Calculated properties

[r2SCAN+rVV10] VSnPt2Se8 (P2/m, No. 10), bismuth substituting for tin (Bi_Sn), 1 in every 4 substituted (remark: doubtful: the cells may differ in a second way, such as a distortion that only some of them made, so their differences needn't come from the stated change): near-Fermi-level density of states (DOS, window half-width ≈ 0.4 eV) = 0.307 states/eV per atom, spin polarisation near the Fermi level = 42.73 %, net magnetic moment of the simulation cell (spin only) = 4.912 Bohr magnetons, maximum atom-resolved spin moment = 1.528 Bohr magnetons
[r2SCAN] FeIr2 (C2/m), (100) surface, 9.3 Å film (remark: not the ground state): avg. NN distance rNN = 2.569 Å, film thickness t from the outermost nuclear positions = 8.095 Å, smallest interatomic separation = 2.548 Å